DFT results

c-Si, Sn–Fe defect pair (Sn$_\text{Si}$–Fe$_\text{i}$), charge +1, spin 3/2, about C2v symmetry, nucleus: Si with 4 Si at 2.34 to 2.36 Å, 4.55 Å from the atom with the most spin, mean of 4 alike
functional: HSE06
remark: the isotropic part lacks core polarization
²⁹Si Fermi contact term: -3.09 MHz
anisotropic ²⁹Si hyperfine constant b (A∥ = a + 2b): -0.43 MHz

β-N$_4$Si$_3$, C-on-Si substitution, charge -1, spin 1/2, about C1 symmetry, nucleus: Si with 4 N at 1.73 to 1.75 Å, 2.71 Å from the atom with the most spin
functional: PBEsol on HSE06 geometries
remark: this charge is never the stable one; the isotropic part lacks core polarization
²⁹Si Fermi contact term: -24.9 MHz
anisotropic ²⁹Si hyperfine constant b (A∥ = a + 2b): -2.34 MHz

3C-CSi, carbon divacancy (V$_\text{C}$–V$_\text{C}$), 3C polytype, charge +1, spin 1/2, about Cs symmetry, nucleus: Si with 4 C at 1.88 to 1.89 Å, 3.05 Å from the atom with the most spin, mean of 2 alike
functional: PBEsol on HSE06 geometries
remark: the isotropic part lacks core polarization
²⁹Si Fermi contact term: -13.2 MHz
anisotropic ²⁹Si hyperfine constant b (A∥ = a + 2b): -1.98 MHz

sinoite (N$_2$OSi$_2$), N–H defect pair (N$_\text{O}$–H$_\text{i}$), charge +1, spin 1/2, about Cs symmetry, nucleus: Si with 1 O at 1.62 Å and 3 N at 1.72 to 1.73 Å, 3.84 Å from the atom with the most spin, mean of 2 alike
functional: PBEsol on HSE06 geometries
remark: the isotropic part lacks core polarization
²⁹Si Fermi contact term: 2.08 MHz
anisotropic ²⁹Si hyperfine constant b (A∥ = a + 2b): -0.22 MHz